Calculated properties

CCSD(T)//ωB97X-D3(BJ) predicts that dissociative attachment of a free electron to an isolated BaBr molecule producing Ba and Br⁻ (remark: not checked against measurements) has a thermodynamic threshold (T = 0 K) of 0.66 eV.

transition-state theory on r2SCAN+rVV10 (no better than guessing on published processes) gives the initial uptake of WCl5 with no inhibitor on clean W(110) compared with amorphous SiO$_2$ with an OH density of 4.1 nm⁻² (precursor at 10 Pa) (remark: this method missed its lab check on sticking probabilities; first steps on ideal surfaces, not a film's selectivity; one patch of a glass that a learned potential made; the slab has a lower form; this approach missed its lab check on selectivity; uptake on W(110) may be too high) a log10 of the uptake rate ratio of W(110) to SiO$_2$ at 250 °C of 0.1, a log10 of the uptake rate ratio of W(110) to SiO$_2$ at 400 °C of 0.7 and a log10 of the uptake rate ratio of W(110) to SiO$_2$ at 550 °C of 1.2.

ωB97M-V//ωB97X-D3(BJ) predicts that gaseous Se(SiH3)⁺ (cation of: (silyl)selenium) has a spin multiplicity of the ground state of 3.

collision-limit rate theory on CCSD(T)//ωB97X-D3(BJ) predicts that the gas-phase ligand exchange CoCp(CO)2 + AlH3 → CoH(CO)2 + AlH2Cp (remark: not checked against measurements; no saddle was found, and the real rate may be far lower; one step's saddle wasn't found in DFT; needs a change of spin, so may be far slower) has a base-10 logarithm of an upper bound to the triplet-path bimolecular rate constant in cm³ molecule⁻¹ s⁻¹ at 100 °C in the high-pressure limit of -35.7, a base-10 logarithm of an upper bound to the triplet-path bimolecular rate constant in cm³ molecule⁻¹ s⁻¹ at 200 °C in the high-pressure limit of -29.4, a base-10 logarithm of an upper bound to the triplet-path bimolecular rate constant in cm³ molecule⁻¹ s⁻¹ at 300 °C in the high-pressure limit of -25.2 and a base-10 logarithm of an upper bound to the triplet-path bimolecular rate constant in cm³ molecule⁻¹ s⁻¹ at 400 °C in the high-pressure limit of -22.3.

LAK on r2SCAN geometries predicts that an O atom (bonded to 2 In and 1 Ga; 2.85 Å from the defect) at an O vacancy (charge +2; the missing O was bonded to 2 In and 1 Ga; nearest metals In at 2.1 Å, In at 2.7 Å, Ga at 3.0 Å, Ga at 3.1 Å and Ga at 3.2 Å) in amorphous InGaO_x (In/Ga = 1/1) (remark: such values missed their lab check; a learned potential made the glass; includes a lasting rearrangement of the glass) has a ¹⁷O quadrupolar coupling constant C_Q of 5.45 MHz.

rev-vdW-DF2 predicts that surface decomposition of CH$_3$NH$_2$* to CH$_3$NH* + H* on the Al termination of Al$_3$Ta(110) (remark: not checked against measurements) has a Δ$_r$E for separately adsorbed species of -0.19 eV.

scalar-relativistic CCSD(T) predicts that an isolated pair of neutral Ag and Pt atoms (lowest electronic state found, head-on collision, by centre-of-mass energy) (remark: not checked against measurements; lacks spin-orbit coupling, which matters here) has a distance of closest approach at 1 eV of 1.994 Å, a distance of closest approach at 3 eV of 1.898 Å, a distance of closest approach at 10 eV of 1.719 Å, a distance of closest approach at 30 eV of 1.502 Å and a distance of closest approach at 100 eV of 1.234 Å.

optB88-vdW//rev-vdW-DF2 predicts that the splitting of adsorbed O$_2$ into 2 adsorbed oxygen atoms on the iridium (111) surface bearing 1.9 acetylacetonate groups per square nanometer (1.61 nm² cell, acac: acetylacetonate) (remark: the same calculation in rev-vdW-DF2 missed its lab check on clean surfaces' barriers; the barrier may be too high, as the path starts above the reactants' lowest state) has a transition-state energy relative to the separately adsorbed products of 2.40 eV.

HSE06 ΔSCF on r2SCAN geometries gives an O atom (neighbours Ga at 1.85 Å (which has 3 O), Zn at 1.99 Å (4 O), In at 2.17 Å (5 O); 2.41 Å from the defect) at an O vacancy (charge 0; the missing O was bonded to 1 In, 2 Ga and 1 Zn; nearest metals Ga at 1.7 Å, Ga at 1.7 Å, Zn at 1.8 Å, In at 2.7 Å and Ga at 3.2 Å) in a-In–Ga–Zn–O with cation ratio In:Ga:Zn = 1:3:6 (remark: not checked against measurements; a learned potential made the glass) an E$_B$(O 1s) − ⟨E$_B$(O 1s, defect-free film)⟩ of -0.04 eV.

r2SCAN+rVV10 gives the reaction Hf(OCH3)* + F* + Si(CH3)3(OCH3)(g) → Hf(OCH3)2* + SiF(CH3)3(g) at a top Hf atom (originally bonded to already come out onto the surface, 6.3 Å from its site, and has 6 F) on fluorinated monoclinic HfO2(-111), with 18.3 F per nm² (in a rebuilt form of the surface, 1.31 nm² cell) (remark: not checked against measurements; includes a rearrangement of the surface; the surface has many rebuilt forms, and lower ones may exist; the surface is metastable, as it has a lower form) a reaction energy for uptake of the ligand of -0.37 eV.

r2SCAN+rVV10 predicts that a 3-atom Ir cluster on bare TaC(100) (lowest heaped or upright form) has a shortest intracluster Ir–Ir distance of 2.39 Å, a min. distance to a surface carbon atom of 1.93 Å, a Σq_Bader over the cluster atoms of -1.23 e, a net spin magnetization of the cluster by Hirshfeld partitioning of 0.0 μB and an adhesion energy relative to the free cluster frozen in its supported geometry (positive = bound) of 10.34 eV.

DD-PBE0 predicts that N on O's site in amorphous InGaZnO4 (at an O site originally bonded to Ga at 1.84 Å, Zn at 1.96 Å, In at 2.19 Å) (remark: a learned potential made the glass; not checked against measurements, and a related check on crystals missed; a single hole may be bound too weakly; one site in one model; includes a lasting rearrangement of the glass) has a donor ionization energy (1+/0) of 1.68 eV, a trap depth E$_c$ − E$_t$ (0/1-) of 0.80 eV, a trap level E$_t$ − E$_v$ (1+/0) of 1.85 eV and an acceptor ionization energy (0/1-) of 2.73 eV.

DFT (r2SCAN) predicts that a Ga atom (neighbours O at 1.80, 1.84 and 1.85 Å; H at 1.62 Å; nearest metal Ga at 3.15 Å; 1.62 Å from the defect) at an O vacancy holding two H (charge 0; as two H on metals; the missing O was bonded to 2 In and 2 Ga; nearest metals Ga at 2.1 Å, In at 2.1 Å, Ga at 2.2 Å, In at 2.5 Å and Ga at 3.3 Å) in amorphous InGaO_x (In/Ga = 3/1) (remark: such values missed their lab check; a learned potential made the glass) has a C_Q(⁷¹Ga) of -13.8 MHz and an EFG asymmetry parameter η of 0.30.

transition-state theory on optB88-vdW//r2SCAN+rVV10 gives the reaction MoCl5 → MoCl4* + Cl* at a full inhibitor layer of butanethiol (bound by BuSH → C4H9S* + ½ H2; 5.9 per nm²) on clean Mo(110) surface (1.54 nm² cell, gas at 10 Pa) (remark: not checked against measurements; each molecule is taken to wait as the bound ion; from a constrained structure, not a true saddle; its electronic state is in doubt; the adsorbed precursor is ionized, so this holds only at about one per cell; the inhibitors move aside, over an unknown barrier; the product can fall back, so it assumes a further step that takes 1 s; the top may be a constrained point on the way into the layer; with estimated vibrations) a log₁₀ of the net reaction rate per surface site (s⁻¹) at 250 °C, side reactions ignored of -7.6, a log₁₀ of the net reaction rate per surface site (s⁻¹) at 400 °C, side reactions ignored of -7.7 and a log₁₀ of the net reaction rate per surface site (s⁻¹) at 550 °C, side reactions ignored of -8.9.

rev-vdW-DF2 gives the reaction Co(CH3CH(CH2)CH3)Cl* → Co(CH3C(CH2)CH3)Cl* + H* on Al/Co-terminated CoAl(110) (remark: the barrier may be too low, as DFT didn't follow the whole path; the saddle is mainly another motion than the bond's breaking) a TS C···H distance (bond cleavage) of 1.29 Å, an imaginary frequency of the transition state (magnitude, rigid slab) of 52 cm^-1, a net charge on the adsorbate at the saddle point (Bader partitioning) of -0.91 e and a ZPVE correction to the forward barrier height of -0.01 eV.

ωB97M-V//r2SCAN+rVV10 with a CCSD(T) cluster correction gives the etch step (*Si)2Si(OH)2 + HF(g) → (*Si)SiF(OH)2 + *SiH (HF breaking the Si-Si back bond; once the site has reacted with 1 H2O) on Si(111), with one H on each top Si atom (1.15 nm² cell) (remark: r2SCAN+rVV10 missed its lab check on barriers) a reaction barrier with respect to the adsorbed reactant of 1.88 eV, a transition state energy with respect to the separated reactants of 1.43 eV and a reverse reaction barrier of 2.60 eV.